| compound | symmetry | case | method | remark | smallest-magnitude principal value of the ²⁹Si hyperfine tensor [MHz] | intermediate-magnitude principal value of the ²⁹Si hyperfine tensor [MHz] | silicon-29 hyperfine interaction along the principal axis of strongest coupling [MHz] |
|---|---|---|---|---|---|---|---|
| Si | - | substitutional N dopant, charge 0, spin 1/2, about C3v symmetry, nucleus: Si with 3 Si at 2.32 Å, with the most spin | HSE06 | the isotropic part lacks core polarization | -167 | -167 | -348 |
| quartz (SiO2) | P3221, No. 154 | F at an interstitial site paired with Ge replacing Si, charge 0, spin 1/2, about C1 symmetry, nucleus: Si with 4 O at 1.60 to 1.67 Å, 1.67 Å from the atom with the most spin | HSE06 | HSE06, which gave the structure, may spread the hole too far; the isotropic part lacks core polarization | 24.6 | 26.5 | 27.0 |
| 4H-SiC | - | Si monovacancy paired with a C monovacancy, 4H polytype, charge 0, spin 1, on the hexagonal site of Si and the quasi-cubic site of C, about Cs symmetry, nucleus: Si with 4 C at 1.83 to 1.91 Å, 1.83 Å from the atom with the most spin, mean of 2 alike, the 3rd highest in isotropic coupling's size of 3 such | HSE06 | the ground state is unsure; the isotropic part lacks core polarization | 8.20 | 9.49 | 10.2 |
| Si2N2O | Cmc21, No. 36 | Al replacing Si, charge +1, spin 1, about C1 symmetry, nucleus: Si with 1 O at 1.60 Å and 3 N at 1.70 to 1.77 Å, 1.77 Å from the atom with the most spin | HSE06 | the isotropic part lacks core polarization | 13.0 | 13.3 | 13.9 |